Relaxed structures from a DFT study of Mn on Ga's site in GaP (F-43m)

They can include metastable forms, forms that only their symmetry keeps from distorting, and reference structures, such as a clean host or a free molecule. Many lattices were held, and may come from another functional. Learned potentials proposed many of the starting structures, and made any amorphous part.

A supercell with the defect (107 Ga, 1 Mn and 108 P atoms, net moment 4 μB), relaxed in HSE06:
216
Lattice="0 0 16.3558 0 16.3559 0 -16.3559 0 0" pbc="T T T"
Ga -5.445 0.001 -0.001
Ga -13.651 2.72 0.011
Ga -8.179 2.723 0.001
Ga -10.906 5.45 0
Ga -5.46 5.459 -0.001
Ga -0.004 5.452 0.003
Ga -13.63 8.177 0.001
Ga -2.727 8.177 -0.001
Ga -16.354 10.902 0
Ga -10.898 10.897 0.001
Ga -8.179 13.631 0
Ga -10.914 16.351 0.004
P -14.995 1.381 1.428
P -9.545 1.361 1.362
P -4.08 1.369 1.355
P -12.272 4.087 1.367
P -6.815 4.088 1.362
P -1.365 4.09 1.364
P -14.993 6.815 1.364
P -9.54 6.813 1.364
P -4.091 6.816 1.363
P -12.263 9.537 1.364
P -6.813 9.544 1.363
P -1.362 9.538 1.362
P -14.985 12.257 1.365
P -9.542 12.268 1.363
P -4.08 12.272 1.359
P -12.279 14.992 1.365
P -6.814 14.996 1.36
P -1.355 14.957 1.4
Ga -13.624 0.012 2.74
Ga -8.179 0 2.725
Ga -2.711 0.02 2.719
Ga -10.906 2.723 2.728
Ga -5.447 2.726 2.722
Ga -16.345 2.756 2.748
Ga -8.177 5.45 2.726
Ga -13.629 5.456 2.731
Ga -2.726 5.453 2.725
Ga -10.9 8.178 2.727
Ga -5.451 8.18 2.724
Ga 0.001 8.177 2.728
Ga -13.625 10.898 2.729
Ga -8.176 10.909 2.724
Ga -2.721 10.905 2.723
Ga -16.337 13.611 2.744
Ga -10.91 13.633 2.723
Ga -5.446 13.637 2.719
P -12.256 1.363 4.104
P -6.814 1.364 4.086
P -1.358 1.373 4.098
P -14.989 4.111 4.112
P -9.541 4.089 4.089
P -4.09 4.09 4.089
P -12.262 6.816 4.091
P -6.815 6.816 4.088
P -1.364 6.816 4.091
P -14.99 9.537 4.092
P -9.537 9.543 4.088
P -4.089 9.544 4.087
P -12.265 12.266 4.09
P -6.809 12.271 4.085
P -1.361 12.256 4.1
P -14.985 14.991 4.1
P -9.542 14.992 4.088
P -4.08 14.997 4.083
Ga -5.449 0.006 5.449
Ga -5.451 10.907 5.449
Ga -8.176 13.632 5.447
Ga -16.354 0 5.453
Ga -10.898 -0.001 5.459
Ga -13.628 2.728 5.456
Ga -8.178 2.726 5.451
Ga -2.728 2.73 5.456
Ga -10.903 5.451 5.453
Ga -5.453 5.453 5.451
Ga -0.002 5.464 5.465
Ga -13.627 8.176 5.455
Ga -8.177 8.179 5.451
Ga -2.726 8.18 5.45
Ga -16.35 10.897 5.459
Ga -10.901 10.905 5.451
Ga -13.626 13.627 5.458
Ga -2.721 13.633 5.451
P -14.992 1.364 6.817
P -9.538 1.364 6.818
P -4.091 1.365 6.817
P -12.265 4.09 6.819
P -6.817 4.09 6.814
P -1.365 4.093 6.819
P -14.99 6.819 6.822
P -9.54 6.816 6.815
P -4.091 6.817 6.813
P -12.263 9.541 6.815
P -6.814 9.543 6.813
P -1.364 9.539 6.816
P -14.99 12.264 6.819
P -9.537 12.268 6.813
P -4.089 12.269 6.812
P -12.263 14.992 6.819
P -6.813 14.993 6.812
P -1.362 14.994 6.817
Ga -13.63 -0.001 8.179
Ga -8.178 0.002 8.177
Ga -2.727 0.001 8.179
Ga -10.904 2.726 8.181
Ga -5.457 2.728 8.178
Ga -0.002 2.726 8.179
Ga -13.63 5.45 8.181
Ga -8.179 5.452 8.179
Ga -2.73 5.454 8.178
Ga -10.903 8.177 8.179
Ga -5.452 8.179 8.177
Ga -0.001 8.178 8.177
Ga -13.627 10.901 8.18
Ga -8.177 10.905 8.177
Ga -2.726 10.905 8.176
Ga -10.9 13.629 8.178
Ga -5.451 13.632 8.176
Ga 0.001 13.628 8.179
P -12.269 1.362 9.544
P -6.822 1.364 9.539
P -1.365 1.364 9.541
P -14.995 4.088 9.543
P -9.543 4.088 9.543
P -4.094 4.092 9.538
P -12.266 6.813 9.543
P -6.816 6.816 9.54
P -1.366 6.819 9.536
P -14.99 9.534 9.536
P -9.54 9.541 9.54
P -4.091 9.543 9.539
P -12.262 12.265 9.539
P -6.815 12.268 9.54
P -1.365 12.265 9.539
P -14.993 14.992 9.541
P -9.54 14.992 9.543
P -4.091 14.993 9.54
Ga -10.907 0 10.907
Ga -5.46 0.002 10.898
Ga -13.635 2.722 10.908
Ga -8.183 2.725 10.907
Ga -2.731 2.729 10.9
Ga -10.906 5.449 10.906
Ga -5.456 5.452 10.904
Ga -0.003 5.459 10.897
Ga -13.629 8.175 10.905
Ga -8.179 8.177 10.904
Ga -2.73 8.178 10.901
Ga -10.903 10.903 10.905
Ga -5.453 10.905 10.903
Ga -0.002 10.891 10.892
Ga -13.63 13.626 10.901
Ga -8.177 13.63 10.906
Ga -2.726 13.631 10.903
Ga -0.003 16.353 10.904
P -14.99 12.243 12.244
P -15.005 1.361 12.273
P -9.546 1.361 12.272
P -4.102 1.366 12.252
P -12.272 4.085 12.271
P -6.819 4.088 12.267
P -1.37 4.104 12.252
P -14.994 6.813 12.268
P -9.543 6.813 12.267
P -4.094 6.818 12.264
P -12.265 9.537 12.266
P -6.817 9.542 12.265
P -1.365 9.537 12.263
P -9.541 12.267 12.267
P -4.089 12.267 12.266
P -12.272 14.989 12.269
P -6.815 14.994 12.268
P -1.365 14.989 12.267
Ga -8.179 -0.001 13.633
Ga -2.725 0.022 13.617
Ga -10.916 2.719 13.637
Ga -5.452 2.728 13.629
Ga -0.024 2.737 13.618
Ga -13.636 5.448 13.634
Ga -8.183 5.448 13.63
Ga -2.731 5.455 13.627
Ga -10.904 8.175 13.63
Ga -5.457 8.177 13.627
Ga -0.002 8.177 13.63
Ga -13.628 10.9 13.628
Ga -8.178 10.905 13.63
Ga -2.728 10.899 13.626
Ga -16.345 13.606 13.601
Ga -10.906 13.628 13.633
Ga -5.447 13.634 13.63
Ga -13.651 16.345 13.638
P -12.286 1.354 15.001
P -6.813 1.363 14.993
P -1.391 1.391 14.971
P -15.002 4.084 14.994
P -9.546 4.083 14.995
P -4.102 4.104 14.991
P -12.269 6.812 14.994
P -6.822 6.816 14.991
P -1.365 6.815 14.992
P -14.992 9.539 14.992
P -9.538 9.538 14.992
P -4.091 9.538 14.991
P -12.256 12.251 14.993
P -6.814 12.27 14.992
P -1.358 12.259 14.981
P -15.001 14.929 14.977
P -9.545 14.993 14.995
P -4.081 15.001 14.986
Mn -16.343 0.015 16.346
Ga -2.727 2.742 16.332
Ga -5.449 10.906 16.349
Ga -13.628 13.616 16.344
Ga -2.708 13.633 16.336
Ga -8.178 8.178 16.354
